Simulation summary

According to r2SCAN with semicore states, an O atom (bonded to 1 In and 2 Ga at 1.78 to 2.11 Å) in amorphous InGaZnO4 cooled from the melt at 270 K/ps (defect-free, quenched sample 5) (remark: such values missed their lab check; a learned potential made the glass) has a C_Q(¹⁷O) of 5.31 MHz.